Within r²SCAN, the recoil ejection of MoCl from the surface of initially clean Mo(110) with 3.6 Cl atoms added per nm² (kick along the outward normal to the group MoCl as a whole with ligands that it shared with its neighbours, which has 10 Mo-Mo and 2 Cl-Mo bonds to the surface and whose Mo lies 1.92 Å below the highest atom, 0.84 nm² cell at 0 K) is found to have a mean length of its Mo-Mo bonds to the surface before the kick of 2.87 Å, a ⟨d(Cl-Mo)⟩ to the surface before the kick of 2.56 Å, a Mo-Cl bond length within the group before the kick of 2.58 Å, a total Bader charge of the group before recoil of -0.50 e, a net Bader charge of the kicked molybdenum atom prior to recoil of 0.12 e and an average net atomic charge (Bader) per Mo atom bonded to it before the recoil is applied of 0.08 e.